DFT results

With rev-vdW-DF2, we obtain for O-precovered Rh(211) (7.5 O per nm²) with adsorbed O₃ (surface cell area 1.07 nm²) (remark: a stray imaginary mode, so a lower structure may lie near; an adsorbed state may be short-lived; it may split as it lands) a closest O(ads)–Rh(surf) contact of 2.02 angstrom and a length of the longest O-O bond within the adsorbed species of 1.47 angstrom.